First-principles data

Formula	Symmetry	System	Functional	Remark	Result
Ga2SeS	-	sheet, +3% biaxial strain in its plane	PET-OMAD-S+D3(BJ) (machine-learned potential)	-	E_strained − E_unstrained 14.76 meV atom⁻¹; average in-plane stress (tensile positive) 2.614 N/m
α-Cr2O3	-	-2.25% uniaxial deformation along [0001], cell otherwise fixed	MACE-MPA-0 (machine-learned potential)	-	E_strained − E_unstrained 5.228 meV atom⁻¹; uniaxial stress (+ tensile, − compressive) -7.475 GPa
Zn2SSe	P-4m2, No. 115	+1.2% [001] uniaxial strain	DFT-PBE	-	E_strained − E_unstrained 0.409 meV atom⁻¹; uniaxial stress (+ tensile, − compressive) 0.630 GPa
Cd2SeTe	R3m, No. 160	(0001)-plane biaxial strain: -2.4%	bond-order (force field)	-	E_strained − E_unstrained 7.732 meV atom⁻¹; mean biaxial stress (tension positive) -1.804 GPa
CsO3Cl	Pmn21	+1.5% biaxial strain in the (100) plane	DFT (LDA)	-	E_strained − E_unstrained 1.242 meV atom⁻¹; mean biaxial stress (tension positive) 0.737 GPa
α-Si3N4	-	-3% [1-100] uniaxial strain	DFT-PBEsol	-	E_strained − E_unstrained 9.750 meV atom⁻¹; uniaxial stress (+ tensile, − compressive) -9.700 GPa
rock-salt YN	Fm-3m	-1.6% uniaxial strain along [110]	PET-OMat-S+D3(BJ) (machine-learned potential)	-	E_strained − E_unstrained 3.560 meV atom⁻¹; uniaxial stress (+ tensile, − compressive) -4.939 GPa
Hf3WO8	Pmmm	+1% biaxial strain in the (001) plane	DFT-PBEsol	-	E_strained − E_unstrained 2.733 meV atom⁻¹; mean biaxial stress (tension positive) 4.237 GPa
Mn6AuGaC2	P4/mmm	+1% biaxial strain in the (100) plane, other dimensions held	optB88-vdW	doubtful: it includes the strain energy of another functional's geometry	E_strained − E_unstrained 2.943 meV atom⁻¹
CdZn3S4	P3m1	+3% biaxial strain in the (0001) plane, other dimensions held	PET-OMat-S+D3(BJ) (machine-learned potential)	-	E_strained − E_unstrained 17.59 meV atom⁻¹; mean biaxial stress (tension positive) 4.219 GPa
LiCuO2	P3m1	+1.8% shear strain between [11-20] and [0001]	PET-OMat-S (machine-learned potential)	-	E_strained − E_unstrained 0.075 meV atom⁻¹; shearing stress 0.204 GPa
Sb2Te3	R-3m, No. 166	(0001)-plane biaxial strain: -2%	optB88-vdW	-	E_strained − E_unstrained 5.632 meV atom⁻¹; mean biaxial stress (tension positive) -1.328 GPa
Mo2S3Se	P3m1, No. 156	-3% [1-100] uniaxial strain	rSCAN	doubtful: it includes the strain energy of another functional's geometry	E_strained − E_unstrained 19.43 meV atom⁻¹
Ba2MnFeO6	P4/mmm, No. 123	(001)-plane biaxial strain: +1%	DFT-PBEsol	doubtful	E_strained − E_unstrained 2.071 meV atom⁻¹
Ge7Si3	R3m	+3% uniaxial strain along [0001]	PET-OMat-S (machine-learned potential)	-	E_strained − E_unstrained 8.421 meV atom⁻¹; uniaxial stress (+ tensile, − compressive) 3.898 GPa
NbWMo5	Fmm2, No. 42	+1.6% uniaxial deformation along [001], cell otherwise fixed	PET-OMAD-S (machine-learned potential)	-	E_strained − E_unstrained 4.412 meV atom⁻¹; uniaxial stress (+ tensile, − compressive) 5.506 GPa
In2AlAsSb2	P3m1, No. 156	(0001)-plane biaxial strain: +1.6%, cell clamped out of plane	DFT-PBE	-	E_strained − E_unstrained 5.010 meV atom⁻¹; mean biaxial stress (tension positive) 1.516 GPa
α-CsSnI3	Pm-3m	+0.8% uniaxial strain along [001]	DFT-r2SCAN	-	E_strained − E_unstrained 0.386 meV atom⁻¹; uniaxial stress (+ tensile, − compressive) 0.311 GPa
Ni2CuSn	Ama2, No. 40	(001)-plane biaxial strain: +2.4%, cell clamped out of plane	PET-MAD-S 1.6 (machine-learned potential)	-	E_strained − E_unstrained 14.89 meV atom⁻¹; mean biaxial stress (tension positive) 7.258 GPa
Bi2Se3	Pnma, No. 62	(100)-plane biaxial strain: +2%, cell clamped out of plane	CHGNet 0.3.0+D3(BJ) (machine-learned potential)	-	E_strained − E_unstrained 6.973 meV atom⁻¹; mean biaxial stress (tension positive) 1.996 GPa
rock-salt RbCl	Fm-3m, No. 225	(001)-plane biaxial strain: +3%	DFT-PBE	-	E_strained − E_unstrained 6.474 meV atom⁻¹; mean biaxial stress (tension positive) 0.840 GPa
Zr3Cu4Ge2	P-62m, No. 189	+2% uniaxial deformation along [1-100], cell otherwise fixed	PET-MAD-S 1.6 (machine-learned potential)	-	E_strained − E_unstrained 3.735 meV atom⁻¹; uniaxial stress (+ tensile, − compressive) 3.770 GPa
MoAl2	P4/mmm	+1.5% biaxial strain in the (001) plane, other dimensions held	EAM (force field)	-	E_strained − E_unstrained 4.366 meV atom⁻¹; mean biaxial stress (tension positive) 2.062 GPa
HfZrGe2O8	P2, No. 3	(100)-plane biaxial strain: +1%, cell clamped out of plane	DFT-PBE	-	E_strained − E_unstrained 2.669 meV atom⁻¹; mean biaxial stress (tension positive) 3.236 GPa